Q: What does r2SCAN+rVV10 give for CsIn2Bi2 (space group I4/mmm)?
A: The L* (CIELAB colour) is 73, the CIELAB a* is 0.00, the CIE b* is 1 and the C* (CIELAB color) is 1.

Q: What does r2SCAN+U give for CuCdPdO4 (space group Imma, #74)?
A: The energy above the hull (EAH) is 14 meV per atom and the density is 6.82 g/cm3.

Q: What does r²SCAN give for Fe3B4 (space group Immm, #71)?
A: The mean Fe Bader volume is 8.6 Å^3 and the mean B Bader volume is 7.1 Å^3.

Task: estimate the r²SCAN result for Y3Zn (space group Cmcm, #63).
Answer: 4d-projected electron count per Y site in the occupied bands 2.1, barycentre of the filled part of the Y 4d band referenced to the Fermi energy -1.07 eV, 3d-projected electron count per Zn site in the occupied bands 9.9 and barycentre of the filled part of the Zn 3d band referenced to the Fermi energy -7.11 eV

Task: estimate the r²SCAN result for Zr5Si3 (space group I4/mcm).
Answer: modulus of rigidity (G) 80.2 GPa, tensile modulus 200 GPa, negative ratio of transverse to axial strain 0.25, density 5.87 g/cm3, bulk modulus under hydrostatic loading 129 GPa and universal anisotropy index A^U 0.28
Experiment gives Zr5Si3 (P63/mcm) a Young's modulus of 220 GPa. Experiment gives Zr5Si3 (hexagonal, P63/mcm) a density of 5.88 g/cm³ (theoretical density).

Task: estimate the r2SCAN+rVV10 result for Cs2PtBr4 (space group P4/mmm, #123).
Answer: formation enthalpy -1.31 eV/atom

Task: estimate the r2SCAN+rVV10 result for AgSnP2Se6 (space group C2).
Answer: elastic tensor component C44 7.0 GPa, elastic tensor component C55 7.2 GPa, elastic tensor component C66 17.8 GPa, elastic tensor component C15 0.2 GPa, elastic tensor component C25 -1.1 GPa and elastic tensor component C35 -0.9 GPa

Q: What does r²SCAN give for Cd4Be3Si3O12S (space group P-43n, #218)?
A: The bulk modulus B is 123 GPa.

Q: What does HSE give for NaNi2CoF8 (space group Cmmm, #65)?
A: The theoretical direct gap E_g^dir is 2.68 eV.

Task: estimate the r2SCAN+U+rVV10 result for MnGe3Cl8 (space group P1).
Answer: highest spin moment in any atom-centred sphere 4.46 μB

Task: estimate the r2SCAN+U result for Cd3NpO6 (space group R-3, #148).
Answer: zz component of the Cd electric-field-gradient tensor in its principal axis system 4.91 ×10²¹ V/m² and EFG asymmetry parameter η at the Cd site 0.99

Q: What does r²SCAN give for Tl2CuPu3O12 (space group C2/m, #12)?
A: The Pu–O nearest-neighbor distance is 1.76 angstrom, the Cu–O nearest-neighbor distance is 1.90 angstrom and the Tl–O nearest-neighbor distance is 2.69 angstrom.